Simulation summary

| Compound | Space group | Functional | Mean distance from the Se site to its 6 nearest neighbours [Å] |
|---|---|---|---|
| Ge1 Sc4 Se2 Si1 | #10 | r2SCAN meta-GGA | 2.805 |